MnRu₃Sc₂Si₄ (space group C222) was studied in PBEsol (remark: doubtful: it relaxed to a cell whose proportions differ from the given one's by over 8%), where its energy of mixing from ScMn2Si2 and ScRu2Si2 in the I4/mmm structure equals 31.49 meV/atom, its Poisson's ratio (Hill average) equals 0.328, its longitudinal speed of sound in a polycrystal equals 6.413 km/s, its transverse speed of sound in a polycrystal equals 3.241 km/s and its elastic Debye temperature equals 436.4 K.